DFT results

Calculations on an Ag-on-Au antisite defect in monoclinic silver tetrachloroaurate (AgAuCl4) (space group C2/c, #15) with hybrid DFT (HSE06) (remark: further charges may be stable) yield a (-/0) level relative to the valence band maximum of 1.19 eV and a (-/0) level's depth below the conduction band minimum of 0.59 eV.
With r2SCAN+rVV10, we obtain for a monoclinic Sb3AsTe6(10-1) slab (space group P2_1/m, #11) (Te-terminated, with Sb, Te and Sb beneath, from the bulk band edges) an electron affinity χ of 4.44 eV.